DFT results

HSE06 on r²SCAN geometries gives an O atom (bonded to 3 Ga; 2.66 Å from the defect) at interstitial H (charge -1; as a hydroxyl; nearest metals Ga at 2.4 Å, Ga at 2.4 Å, Ga at 2.5 Å, Ga at 2.8 Å and Ga at 3.2 Å) in amorphous Ga2O3 (remark: such values missed their lab check; a learned potential made the glass; metals trap two of the electrons, and in HSE06 such forms are almost never as stable as charge +1; includes a lasting rearrangement of the glass) a ¹⁷O C_Q of 6.45 MHz.
DFT-r2SCAN gives an O atom (bonded to 3 Ga at 1.86 to 1.93 Å) (the lower in coupling of 2 such) in indium gallium oxide (amorphous, 1 In per 5 Ga) (pristine, quenched model 1) (remark: such values missed their lab check; a learned potential made the glass) a ¹⁷O C_Q of 5.51 MHz and an EFG tensor asymmetry of 0.23.
r²SCAN-D4//ωB97X-D3(BJ) predicts that the gas-phase dissociative ionization e⁻ + Rh(EtCp)(C2H4) → Rh(EtCp) + C2H4⁺ + 2 e⁻ (remark: not checked against measurements) has a thermochemical onset at 0 K of 12.33 eV.
r²SCAN+rVV10 gives bare NiAl(110) following oxygen adsorption, 17.3 × 10¹⁴ cm⁻² O added (periodic surface cell, 0.92 nm² in area) (remark: a rebuilt layer, which a real surface needn't reach; r2SCAN+rVV10's magnetism here may be an artefact) a number of cleaved back bonds in the supercell of 76.
DFT-r2SCAN predicts that Bi on Al's site in α-Al2O3 [R-3c] has an unpaired-electron count n_unp at a net charge of +2 of 0.0, an unpaired-electron count n_unp at a net charge of +1 of 1, an unpaired-electron count n_unp at a net charge of 0 of 0.0, an unpaired-electron count n_unp at a net charge of -1 of 1, an unpaired-electron count n_unp at a net charge of -2 of 0.0 and an on-site magnetic moment of Bi in the +1 charge state, integrated over the PAW sphere of 0.17 μ_B.
a collision-limit estimate on ωB97M-V//PBE0-D3(BJ) gives the gas-phase reaction TiMe2 → TiMe + Me (remark: not checked against measurements) an upper-bound log10 k(p→∞) at 200 °C, with k in s⁻¹ of -12.4, an upper-bound log10 k(p→∞) at 300 °C, with k in s⁻¹ of -7.3 and an upper-bound log10 k(p→∞) at 400 °C, with k in s⁻¹ of -3.8.
vdW-DF2 predicts that SiH2Cl2 on Ir(111) bearing a (2×2) quarter layer of O at fcc sites (undissociated, 0.98 molecules/nm²) (remark: at best metastable, as a reacted form is lower in r2SCAN+rVV10) has a shortest bond from adsorbate H to surface Ir of 1.96 Å.
HSE06 on r²SCAN geometries predicts that an O atom (bonded to 1 In and 3 Zn; 3.15 Å from the defect) at an O vacancy holding one H (charge +1; as H on metal; the missing O was bonded to 2 In and 2 Zn; nearest metals In at 2.1 Å, Zn at 2.2 Å, In at 2.5 Å, Zn at 2.7 Å and Zn at 2.7 Å) in indium zinc oxide (amorphous, 1 In per 3 Zn) (remark: such values missed their lab check; a learned potential made the glass) has a ¹⁷O C_Q of 3.49 MHz.
DFT-HSE06 gives a substitutional fluorine impurity (F_O) in an amorphous oxide of In and Ga in the atomic ratio 3:1 (parent site O, CN = 4: Ga (2.01 Å), In (2.07, 2.08, 2.28 Å)) (remark: a learned potential made the glass; not checked against measurements; one site in one model) a reaction energy for filling the oxygen vacancy with ½F2 (charge state 0 → +1, Fermi level at the CBM, negative if favorable) of -3.97 eV and a reaction energy for filling the oxygen vacancy with ½F2 (charge state +2 → +1, Fermi level at the CBM, negative if favorable) of -3.37 eV.
r²SCAN+rVV10//rev-vdW-DF2 predicts that the reaction Cu(cod)* → Cu* + cod* on Al-terminated θ-CuAl2(001) (cod: 1,5-cyclooctadiene) (remark: the same calculation in rev-vdW-DF2 missed its lab check; the saddle has no imaginary mode on a rigid slab; the surface itself rearranges) has a reaction barrier measured from the adsorbed reactant of 0.80 eV.
PBEsol on rescaled r²SCAN geometries gives an unsupported (0001) film with a thickness of 1.3 nm, made of hexagonal TaN [P-6m2] (thickness 9 atomic layers, two Ta-terminated surfaces, T = 300 K, I ∥ [11-20]) (remark: not checked against measurements; functionals differ widely on its moments) a G_ball/W of 8.59 G₀/nm, a ballistic conductance per unit area of 0.515 ×10¹⁵ S/m², an area-normalized ballistic conductance relative to bulk of 11.1 and a bulk-normalized conductivity (CRTA, same τ as bulk) of 10.3.
a collision-limit estimate on CCSD(T)//PBE0-D3(BJ) predicts that the gas-phase reaction SbCl2(SH) → SbCl2 + SH (remark: not checked against measurements) has an upper-bound log10 k(p→∞) at 200 °C, with k in s⁻¹ of -10.0, an upper-bound log10 k(p→∞) at 300 °C, with k in s⁻¹ of -5.2 and an upper-bound log10 k(p→∞) at 400 °C, with k in s⁻¹ of -1.9.
r²SCAN+rVV10 predicts that a free-standing HfO2 slab (parent phase: polar orthorhombic Pca21, orientation: (010), cation layers: 2) (c-axis polarization, substitution of 2 F for one O on both sides of the slab (2 per side, cell area 26 Å²)) (remark: not checked against measurements; the film left that phase as it relaxed, and what it became depends on the search) has a cation interlayer distance d_1,2, counted from the surface and averaged over the two sides of the slab of 2.803 Å.
PBE0-D3(BJ)//ωB97X-D3(BJ) gives the gas-phase ion-pair formation e⁻ + PMe2(NCO) → PMe2⁺ + NCO⁻ + e⁻ (remark: not checked against measurements) a thermochemical onset at 0 K of 8.40 eV.
DFT-HSE06 predicts that an N vacancy near the interface of a SiO2 layer on top of Si3N4 (3-coordinated site (all Si) in amorphous Si3N4, 5.0 Å away from interface 2) (remark: one site in one model) has a total spin magnetisation in charge state -1 of 0.00 μ_B and a minimum Si–Si distance across the vacancy (q = -1) of 2.40 Å.
DFT-PBEsol predicts that (Ca, Ti) co-doped layered hexagonal AlN with 4.17% Ca and 4.17% Ti on the cation sites, layers held flat (fully relaxed Al44Ca2Ti2N48 supercell, one special quasi-random structure) (remark: not checked against measurements) has an a-axis lattice constant of 3.337 Å and a c of 4.179 Å.
B2GP-PLYP-D3(BJ)//ωB97X-D3(BJ) gives the gas-phase dissociative electron attachment e⁻ + HfCp(NMe2) → Hf(NMe2) + Cp⁻ (remark: not checked against measurements) a thermochemical onset at 0 K of 2.42 eV.
DFT-PBEsol predicts that diffusion of the Si self-interstitial along the coincidence interface of B20 CoSi(001) with Ti-terminated TiN(111) (6:15 supercell match, relative rotation 0°, with the strain (1.5% and -2.4%) applied to TiN) (remark: the same calculation in r2SCAN missed its lab check; an idealized interface; not relaxed in its magnetic state; the defect's lowest form includes an antisite, and might come apart; the interface was relaxed in a higher electronic state) has an E_seg relative to the same defect in bulk CoSi (negative = bound) of -4.65 eV.
PBEsol on HSE06 geometries predicts that an yttrium-on-indium substitution (Y_In) in c-In2O3 (charge +1, spin 1/2, on the In site with 6 O at a mean 2.19 Å, about C2 symmetry, nucleus: In with 6 O at 2.12 to 2.26 Å, 2.26 Å from the atom with the most spin, mean of 2 alike) (remark: the isotropic part lacks core polarization) has a ¹¹⁵In isotropic hyperfine constant of -44.8 MHz and an anisotropic ¹¹⁵In hyperfine interaction constant b (A∥ = a + 2b) of -1.11 MHz.
DFT-r2SCAN gives diffusion of interstitial sulfur in cubic W [Im-3m] (rate-limiting transition state for 3D diffusion, S adjacent to 6 W) an energy ħω of the lower of the two S modes transverse to the diffusion path (frozen lattice) of 51 meV and a higher vibrational energy ħω of S perpendicular to the migration path (host atoms fixed) of 79 meV.
LAK ΔSCF on r²SCAN geometries gives a Ga atom (neighbours O at 1.78, 1.90, 1.93 and 1.97 Å; nearest metal Ga at 2.84 Å; 2.37 Å from the defect) at an O vacancy (charge +2; the missing O was bonded to 1 Ga and 2 Zn; nearest metals Zn at 1.9 Å, Ga at 2.4 Å, Zn at 2.5 Å, Ga at 2.8 Å and Zn at 3.6 Å) in a-InGaZnO (In:Ga:Zn = 1:3:6) (remark: not checked against measurements; a learned potential made the glass; without the cell's charged background, about 0.2 eV higher per unit of positive charge) a Ga 2p core-level binding energy shift relative to the Ga average in the defect-free film of 0.56 eV.
ωB97M-V//ωB97X-D3(BJ) predicts that the polar dissociation of an isolated ScCl2 molecule to ScCl⁺ and Cl⁻ by electron impact (remark: not checked against measurements) has a thermochemical onset at 0 K of 7.85 eV.
rev-vdW-DF2//r²SCAN+rVV10 gives the reaction O(surface) + 2 HF(g) → 2 F(surface) + H2O(g) on initially clean anatase TiO2(101) after substitution of 3.4 O atoms per nm², each by 2 F (periodic surface cell, 1.16 nm² in area) (remark: not checked against measurements) a mean energy of reaction for building up this coverage from zero of -1.31 eV and a mean reaction energy between 2.6 nm⁻² and this coverage of -1.29 eV.
DFT-r2SCAN predicts that a vacant carbon site (Va_C) in 4H-SiC (4H polytype, charge -2, on the C site with 4 Si at 1.89 Å, atom: Si with 3 C at 1.90 to 1.97 Å and 1 Si at 2.46 Å, 1.9 Å from the defect) (remark: the vacancy's electrons may be shared out unevenly) has a Si Bader charge q (ground state) of 1.64 e and a shift in the QTAIM atomic charge of Si from its value in the defect-free crystal of -1.09 e.
r²SCAN-D4//ωB97X-D3(BJ) gives gaseous SiH2(NHMe2) (name: (dimethylamine)dihydridosilicon) (remark: not checked against measurements; the ion is at best metastable) a vertical detachment energy (VDE) of the anion as a loosely bound fragment complex of 1.69 eV.
LAK on r²SCAN geometries gives a Zn atom (bonded to 4 O; 3.95 Å from the defect) at an O vacancy holding one H (charge -1; as H on metal; the missing O was bonded to 3 Ga; nearest metals Ga at 1.5 Å, Ga at 1.6 Å, Ga at 2.1 Å, Ga at 2.7 Å and Ga at 3.4 Å) in a-InGaZnO (In:Ga:Zn = 1:4:1) (remark: such values missed their lab check; a learned potential made the glass; metals trap two of the electrons, and in HSE06 such forms are almost never as stable as charge +1) a QCC C_Q for Zn-67 of 25.4 MHz.
DFT-HSE06 gives the hydrogen-carbon pair (H_i–C_N) in β-Si3N4 (ground-state structure at each charge state q) (remark: not checked against measurements) a P_min (q = 0), lowest principal value of the elastic dipole tensor Pij (P > 0 for expansion) of 2.7 eV, an intermediate eigenvalue of the elastic dipole tensor in charge state 0 (positive for lattice expansion) of 7.7 eV and a highest principal component of the elastic dipole tensor, P_max (charge state 0, positive for expansion of the host) of 10.1 eV.
ωB97M-V/SMD//B3LYP-D4 gives the Si(NH2)(OH)2-N(SiH3)2 + H3PO4 reaction in water (Si–N bond breaking, silicon nitride cluster model) (microsolvated by 3 extra waters, 1 mol/L etchant, associative route) (remark: this method missed its lab check; probably overstates the barrier, as another protonated group would leave first; ωB97M-V's Si-N barriers are far below those from measured etch rates) an in vacuo electronic energy contribution to the free energy of activation at 25 °C of 45.5 kJ mol⁻¹, a continuum solvation contribution to the Gibbs energy of activation at 25 °C of 7.9 kJ mol⁻¹, a ZPE contribution to ΔG‡ at 25 °C of -9.0 kJ mol⁻¹, a thermal enthalpy term ΔH‡_therm of the Gibbs energy of activation at 25 °C of -2.7 kJ mol⁻¹ and a −TΔS‡ at 25 °C of 6.3 kJ mol⁻¹.
r²SCAN+rVV10 gives an m-ZrO2 (100) slab in vacuum (P21/c, 6 cation layers) (with 2 NH in place of 2 O per face in a 28 Å² surface unit cell) (remark: not checked against measurements) a ⟨dM–NH2⟩ for surface μ_2-NH2 of 2.28 Å, an average q_Bader of surface NH2 bound to 2 cations of -0.62 e, a mean cation–O bond length for 2-coordinate O at the surface of 2.01 Å, an avg. Bader charge of surface O (CN = 2) of -1.28 e, a mean cation–O bond length for 4-coordinate O at the surface of 2.23 Å and an avg. Bader charge of surface O (CN = 4) of -1.39 e.
DFT-r2SCAN gives sigma-5 (210)[001] symmetric tilt grain boundary in fcc Al with Bi impurity (area per solute atom of 0.89 nm²) (remark: only its sign was checked against measurements) a Rice-Wang change in cleavage work per impurity atom (negative when embrittling), impurity at its minimum-energy site on either cleaved surface of -1.32 eV and a change in ideal work of separation per area, solute in its most stable free-surface site on either side of -0.24 J/m^2.
DFT-r2SCAN gives an In atom (bonded to 6 O; 2.54 Å from the defect) at interstitial H (charge -1; as H on metal; nearest metals Zn at 1.7 Å, Zn at 1.9 Å, In at 2.5 Å, Zn at 2.6 Å and Zn at 2.7 Å) in indium zinc oxide (amorphous, 1 In per 5 Zn) (remark: such values missed their lab check, which had only other elements; a learned potential made the glass; usually not the lowest form at this charge) a ¹¹⁵In quadrupolar coupling constant C_Q of 118 MHz and an EFG tensor asymmetry of 0.83.
B3LYP-D4/C-PCM gives the Si(OH)3-NH2 + H2SO4 reaction in water (Si–N bond breaking, silicon nitride cluster model) (3 additional explicit water molecules, 1 M preassociated etchant, associative pathway) (remark: this method missed its lab check; ωB97M-V's Si-N barriers are far below those from measured etch rates) a free-energy increase ΔG at 25 °C between the two states identified by ωB97M-V as setting the barrier of 19.0 kJ mol⁻¹.